First-principles data

Crystal; Symmetry; Case; Theory; Surface energy [J/m2]
La8LuSc7O24; P-1; (201) surface; DFT (r2SCAN); 1.23
Al9Co2Sr; P6/mmm; (11-20) face, no spin; DFT (r2SCAN); 1.53
Mo4GaSe4S4; F-43m; (311) face; DFT (r2SCAN); 0.64
Dy2O3; P-3m1; (01-11) face; DFT (r2SCAN); 1.08